{"formula": "In2B4P3Sb3", "sg": "P3m1", "xc": "DFT (r2SCAN)", "V/N [Å³/atom]": 19}